{"compound": "isolated Co adatom on Ni(111) under 1.5% biaxial tensile strain", "method": "r2SCAN+rVV10", "remark": "not checked against measurements", "lowest-barrier direction's hop activation energy [eV]": 0.074}
{"compound": "IrO₂/o-Hf₀.₅Zr₀.₅O₂/IrO₂ stack in short circuit ((001)-oriented Pca2_1 film, O-terminated (100) electrodes)", "system": "8 cation planes thick, ordered alloy, rutile IrO2 strained to fit the film, abrupt single-domain model, polarization counted from cubic fluorite, with 1/2 O added for each outermost cation at its top interface, polarized toward the top interface", "method": "spin-polarized r2SCAN+rVV10 on geometries relaxed without spin", "remark": "not checked against measurements; an electrode reconstructed; the reference film became distorted at an interface; includes any change in the interface's reconstruction", "uncorrected oxygen incorporation energy at the stoichiometric interface with respect to O₂ at 0 K [eV per O added]": -0.89}